Calculations on SeO₂Cl₂ in Fdd2, #43 (8 GPa) with rev-vdW-DF2 yield an electron effective mass m* of 0.51 mₑ.

Calculations on BaSrHfS₄ in Cmcm, #63 with PBEsol (remark: doubtful) yield an electron effective mass m* of 0.23 mₑ.

Calculations on SnMo₂S₄Te₂ in P3m1, #156 with rev-vdW-DF2 yield a V/N of 22 A^3/atom.

Calculations on Ca₂ZrS₂Se₂ in I4/mmm, #139 with N12-SX yield a computed bandgap energy of 0.7 eV.

With PBEsol, we obtain for U₂CoC₂ in I4/mmm, #139 a V/N of 13 A^3/atom.

With r²SCAN, we obtain for CaPbMo₂O₈ in I4̄, #82 a theoretical density of 5.597 g cm⁻³, a nearest-neighbor distance averaged over all atoms of 1.906 Å, an a-axis lattice constant of 5.354 Å, a lattice parameter c of 11.74 Å and a mean bond length between the Pb site and its 8 nearest neighbours of 2.586 Å.

With r²SCAN, we obtain for V₂TiTa₂C₅ in R3m, #160 a heat of formation of -0.7 eV per atom.

With PBEsol, we obtain for IrAgCu₂Co₄ in P3m1, #156 an electronic DOS in a window of about ±0.2 eV centered on the Fermi energy of 0.744 states/eV per atom, a spin polarization near E_F of -56.48 % and a largest atomic spin magnetic moment of 1.861 μB.